Relaxed structures from a DFT study of these cases:
- the etch step (*N)SiF3 + ClF3(g) → *N(ClF2) + SiF4(g) (ClF3 breaking the last Si-N back bond; once the site has reacted with 2 HF) on amorphous Si3N4 with 4.3 F and 4.3 NH per nm²
- the etch step ClF3(g) → ClF2 (on a further N) + F (on the site's own Si), with none of the surface's bonds parted (the first reaction of ClF3 near the Si-N back bond of (*N)SiF3; once the site has reacted with 2 HF) on amorphous Si3N4 with 4.3 F and 4.3 NH per nm²

They can include metastable forms, forms that only their symmetry keeps from distorting, and reference structures, such as a clean host or a free molecule. Many lattices were held, and may come from another functional. Learned potentials proposed many of the starting structures, and made any amorphous part.

A slab (1 Cl, 10 F, 20 H, 41 N and 31 Si atoms), relaxed in r2SCAN+rVV10 with the first 39 atoms held:
103
Lattice="10.7284 0 0 0.5929 10.8538 0 0 0 27.5" pbc="T T F"
H 2.188 4.547 6
H 5.754 2.33 6.18
H 10.494 4.261 6.169
H 3.997 7.335 6.398
H 6.981 8.052 6.417
H 3.483 2.948 6.589
H 6.258 10.457 6.727
H 5.228 4.859 6.786
Si 1.007 4.577 6.898
H 1.956 8.568 7.009
H 10.335 1.802 7.178
N 3.734 6.919 7.282
Si 5.192 1.868 7.478
N 3.711 2.662 7.536
N 8.811 6.255 7.483
H 2.967 10.382 7.474
N 5.474 0.144 7.553
H 8.732 0.884 7.605
H 11.187 8.916 7.608
N 0.959 6.191 7.706
Si 7.428 7.49 7.714
N 8.138 0.096 7.828
Si 4.791 5.75 7.882
Si 2.231 7.385 7.867
N 10.335 8.554 8.019
N 1.193 3.546 8.275
Si 10.277 6.88 8.401
N 3.258 10.443 8.433
Si 10.619 2.415 8.501
N 6.178 6.616 8.522
Si 6.697 0.455 8.707
N 6.376 2.136 8.839
Si 2.889 3.427 8.774
Si 9.291 9.658 8.783
Si 8.696 4.95 8.914
N 7.897 8.588 8.904
N 9.094 3.269 8.985
N 3.942 4.813 9.137
N 2.371 7.853 9.543
N 0.528 1.136 9.589
Si 3.492 9.26 9.634
Si 2.244 0.783 9.655
Si 7.465 3.05 9.805
N 9.79 5.976 9.788
N 7.273 4.748 9.861
N 3.038 2.271 10.021
N 4.994 8.632 9.998
Si 6.659 8.918 10.046
Si 6.443 6.198 10.201
N 9.668 10.422 10.319
N 7.119 10.537 10.352
Si 3.953 5.068 10.826
Si 10.493 0.271 10.921
N 3.418 10.54 10.862
Si 1.974 7.052 11.093
N 7.1 7.563 11.056
N 5.037 6.27 11.23
N 2.315 5.338 11.277
N 7.693 2.53 11.421
Si 10.032 5.788 11.448
N 4.749 3.756 11.536
Si 8.441 10.313 11.537
Si 3.683 2.458 11.614
Si 4.735 7.915 11.592
N 0.39 7.097 11.725
N 10.488 4.129 11.772
N 1.005 9.776 11.762
N 4.75 1.255 12.206
N 10.123 1.376 12.18
Si 9.305 2.855 12.189
N 3.068 7.94 12.156
Si 1.406 4.247 12.318
Si 4.48 10.64 12.254
N 8.984 8.862 12.43
Si 6.442 1.757 12.482
H 5.062 4.057 12.458
N 8.735 6.031 12.54
Si 7.938 7.514 12.516
Si 10.673 8.59 12.489
N 5.422 9.211 12.514
N 2.31 2.814 12.607
N 7.301 0.354 12.874
Si 2.205 9.305 12.92
H 10.666 1.212 13.024
H 8.697 5.432 13.355
H 5.589 9.069 13.507
N 3.269 10.509 13.53
H 2.564 2.829 13.595
F 6.294 2.738 13.727
F 8.935 3.19 13.708
H 7.637 0.116 13.795
F 1.294 4.937 13.765
F 7.039 7.52 13.843
N 0.928 8.722 13.93
F 4.068 4.91 14.006
Cl 3.961 6.585 14.491
H 1.022 7.999 14.632
Si 2.344 0.478 14.95
F 0.92 1.171 14.91
F 3.925 8.202 15.114
F 3.397 1.636 15.158
F 4.596 6.125 15.925
F 2.947 10.454 16.249

A slab (1 Cl, 10 F, 20 H, 41 N and 31 Si atoms), relaxed in r2SCAN+rVV10 with the first 39 atoms held:
103
Lattice="10.7284 0 0 0.5929 10.8538 0 0 0 27.5" pbc="T T F"
H 2.188 4.547 6
H 5.754 2.33 6.18
H 10.494 4.261 6.169
H 3.997 7.335 6.398
H 6.981 8.052 6.417
H 3.483 2.948 6.589
H 6.258 10.457 6.727
H 5.228 4.859 6.786
Si 1.007 4.577 6.898
H 1.956 8.568 7.009
H 10.335 1.802 7.178
N 3.734 6.919 7.282
Si 5.192 1.868 7.478
N 3.711 2.662 7.536
N 8.811 6.255 7.483
H 2.967 10.382 7.474
N 5.474 0.144 7.553
H 8.732 0.884 7.605
H 11.187 8.916 7.608
N 0.959 6.191 7.706
Si 7.428 7.49 7.714
N 8.138 0.096 7.828
Si 4.791 5.75 7.882
Si 2.231 7.385 7.867
N 10.335 8.554 8.019
N 1.193 3.546 8.275
Si 10.277 6.88 8.401
N 3.258 10.443 8.433
Si 10.619 2.415 8.501
N 6.178 6.616 8.522
Si 6.697 0.455 8.707
N 6.376 2.136 8.839
Si 2.889 3.427 8.774
Si 9.291 9.658 8.783
Si 8.696 4.95 8.914
N 7.897 8.588 8.904
N 9.094 3.269 8.985
N 3.942 4.813 9.137
N 2.371 7.853 9.543
N 0.532 1.142 9.591
Si 3.492 9.259 9.636
Si 2.249 0.786 9.656
Si 7.466 3.048 9.804
N 9.791 5.974 9.785
N 7.272 4.745 9.861
N 3.045 2.277 10.027
N 4.994 8.627 9.989
Si 6.657 8.918 10.048
Si 6.444 6.196 10.198
N 9.666 10.432 10.315
N 7.119 10.539 10.349
Si 3.947 5.074 10.828
Si 10.49 0.281 10.919
N 3.421 10.547 10.863
N 7.11 7.556 11.047
Si 1.979 7.054 11.094
N 5.041 6.268 11.23
N 2.311 5.335 11.28
N 7.686 2.528 11.423
Si 10.038 5.788 11.442
Si 8.441 10.318 11.534
Si 3.673 2.453 11.63
N 4.718 3.771 11.583
Si 4.729 7.912 11.588
N 0.39 7.1 11.715
N 10.486 4.127 11.766
N 0.995 9.788 11.759
N 3.073 7.96 12.124
N 4.745 1.255 12.22
N 10.119 1.381 12.181
Si 9.3 2.859 12.192
Si 1.4 4.242 12.32
Si 4.486 10.632 12.254
N 8.983 8.865 12.424
Si 6.44 1.756 12.488
H 5.058 4.07 12.494
N 8.741 6.026 12.533
Si 7.948 7.508 12.504
Si 10.672 8.591 12.482
N 5.444 9.211 12.485
N 2.291 2.797 12.609
N 7.306 0.359 12.875
Si 2.203 9.291 12.889
H 10.639 1.198 13.035
H 8.727 5.443 13.361
H 5.733 9.112 13.454
N 3.284 10.455 13.54
H 2.482 2.754 13.609
F 6.289 2.742 13.731
F 8.93 3.197 13.71
H 7.556 0.053 13.804
F 1.293 4.911 13.772
F 7.056 7.516 13.833
N 0.939 8.698 13.917
H 1.052 7.921 14.557
F 0.973 1.143 14.945
Si 2.357 0.374 14.986
F 3.345 6.194 15.018
Cl 4.298 7.603 15.19
F 3.452 1.472 15.271
F 5.31 8.996 15.497
F 2.863 10.266 16.224
F 4.69 7.097 16.673

A slab (1 Cl, 10 F, 20 H, 41 N and 31 Si atoms), relaxed in r2SCAN+rVV10 with the first 39 atoms held:
103
Lattice="10.7284 0 0 0.5929 10.8538 0 0 0 27.5" pbc="T T F"
H 2.188 4.547 6
H 5.754 2.33 6.18
H 10.494 4.261 6.169
H 3.997 7.335 6.398
H 6.981 8.052 6.417
H 3.483 2.948 6.589
H 6.258 10.457 6.727
H 5.228 4.859 6.786
Si 1.007 4.577 6.898
H 1.956 8.568 7.009
H 10.335 1.802 7.178
N 3.734 6.919 7.282
Si 5.192 1.868 7.478
N 3.711 2.662 7.536
N 8.811 6.255 7.483
H 2.967 10.382 7.474
N 5.474 0.144 7.553
H 8.732 0.884 7.605
H 11.187 8.916 7.608
N 0.959 6.191 7.706
Si 7.428 7.49 7.714
N 8.138 0.096 7.828
Si 4.791 5.75 7.882
Si 2.231 7.385 7.867
N 10.335 8.554 8.019
N 1.193 3.546 8.275
Si 10.277 6.88 8.401
N 3.258 10.443 8.433
Si 10.619 2.415 8.501
N 6.178 6.616 8.522
Si 6.697 0.455 8.707
N 6.376 2.136 8.839
Si 2.889 3.427 8.774
Si 9.291 9.658 8.783
Si 8.696 4.95 8.914
N 7.897 8.588 8.904
N 9.094 3.269 8.985
N 3.942 4.813 9.137
N 2.371 7.853 9.543
N 0.532 1.144 9.591
Si 3.491 9.259 9.639
Si 2.249 0.787 9.654
Si 7.465 3.049 9.805
N 9.792 5.973 9.787
N 7.272 4.746 9.86
N 3.047 2.276 10.025
N 4.994 8.63 9.998
Si 6.659 8.915 10.049
Si 6.444 6.198 10.2
N 9.669 10.435 10.315
N 7.119 10.537 10.349
Si 3.945 5.076 10.826
Si 10.493 0.282 10.924
N 3.422 10.55 10.862
N 7.115 7.555 11.047
Si 1.972 7.058 11.092
N 5.039 6.269 11.229
N 2.306 5.337 11.271
N 7.685 2.534 11.426
Si 10.031 5.799 11.449
Si 8.443 10.324 11.533
Si 3.674 2.451 11.628
N 4.715 3.771 11.579
Si 4.712 7.909 11.591
N 11.114 7.108 11.72
N 10.483 4.141 11.788
N 0.998 9.794 11.771
N 3.061 7.958 12.118
N 4.748 1.253 12.218
N 10.128 1.391 12.179
Si 9.3 2.863 12.198
Si 4.489 10.628 12.247
Si 1.405 4.249 12.319
N 8.98 8.871 12.422
Si 6.445 1.754 12.491
H 5.069 4.068 12.485
N 8.734 6.038 12.545
Si 7.94 7.521 12.511
Si 10.669 8.601 12.49
N 5.438 9.2 12.496
N 2.288 2.798 12.603
N 7.325 0.37 12.877
Si 2.207 9.283 12.901
H 10.613 1.183 13.047
H 8.722 5.451 13.369
H 5.612 9.057 13.486
N 3.295 10.454 13.541
H 2.473 2.741 13.603
F 6.28 2.744 13.733
F 8.925 3.194 13.717
H 7.536 0.018 13.8
F 1.347 4.93 13.774
F 7.051 7.537 13.85
N 0.934 8.709 13.927
H 1.04 7.947 14.585
Si 2.394 0.373 14.989
F 1 1.123 14.998
F 3.484 1.489 15.244
F 6.197 10.107 15.467
F 8.47 9.685 15.557
F 2.982 10.269 16.234
Cl 7.088 9.183 16.469
F 5.64 8.777 17.269
